DFT (r2SCAN) predicts that TiNbGa (P6_3/mmc, No. 194) has a shear modulus μ of 87 GPa and a Young's modulus of 220 GPa.
r2SCAN, intrinsic part, bands filled at 300 K gives Ti5Ru3 (P4/mmm, No. 123) a r2SCAN spin Hall conductivity with spin polarization parallel to the spin current of 82 ħ/e S/cm and a σSH (r2SCAN) of 25 ħ/e S/cm.